First-principles data

Within RPBE, a Ti–vacancy defect pair (Ti_{i}–V_{Co}) in CoSi2 (No. 225) (in a hole beside the vacant site) (remark: not checked against measurements; probably only metastable against splitting into two defects) is found to have a formation energy relative to that of off-center Ti on Co's site of -0.90 eV, a relative formation energy of Ti (most stable site = 0) under extreme Co-rich conditions, at which a native defect forms at no energy cost of 1.55 eV, a relative formation energy of Ti (most stable site = 0) under extreme Si-rich conditions, at which a native defect forms at no energy cost of 0.64 eV and an E_f − E_f,min for Ti sites at mid-range chemical potentials of 1.10 eV.